First-principles data

| Formula | System | Functional | Remark | ΔETS relative to the clean surface (gas-phase reference for both) [eV] |
|---|---|---|---|---|
| RhH(CO)4* → Rh(CO)4* + H* on Rh(111) already carrying 7.9 × 10¹⁴ O adatoms/cm² | slab cell with a surface area of 1.01 nm² | rev-vdW-DF2 | this method missed its lab check on clean surfaces' barriers; the layer rearranges into a higher form than its reference, and a lower one may exist; the search may have missed a lower arrangement of the layer; the saddle is mainly another motion than the bond's breaking; it binds differently on the clean surface; the clean surface's value is doubtful | 2.14 |